Computed values

formula	symmetry	system	theory	shortest Pt–C separation, defect charge +1 [Å]	off-center distance of the Pt dopant, charge state +1 [Å]	shortest Pt–C separation, defect charge 0 [Å]	off-center distance of the Pt dopant, charge state 0 [Å]	shortest Pt–C separation, defect charge -1 [Å]	off-center distance of the Pt dopant, charge state -1 [Å]
4H-SiC	P63mc	Pt on Si's site, on the 2b site with 4 C neighbours at a mean 1.89 Å	r²SCAN	2.03	0.04	2.04	0.02	2.09	0.01